Simulation summary

1. Ti2Au3 (space group P4/nmm, tetragonal): vdW-DF2 net magnetic moment μ 0.13 Bohr magnetons per atom
2. Ca3Ag (space group P-6m2): BEEF-vdW density of states N(E) averaged over approximately E_F ± 0.2 eV 0.913 states/eV per atom, modulus of rigidity (Hill average) 8.16 GPa, Young's modulus (Voigt–Reuss–Hill average) 21.49 GPa, elastic tensor component C11 25.57 GPa, elastic tensor component C12 16.39 GPa, elastic tensor component C13 12.83 GPa
3. tetragonal silicon(IV) sulfide (space group I-42d, tetragonal), uniaxial strain ∥ [100]: +1%: r2SCAN elastic strain energy 0.203 meV/atom, tension-positive uniaxial stress 0.369 GPa
4. PtNiAl2 (space group Fm-3m): HSE06 density of states N(E) averaged over approximately E_F ± 0.2 eV 0.268 states/eV per atom, average electron speed at the Fermi level 11.27 10⁵ m/s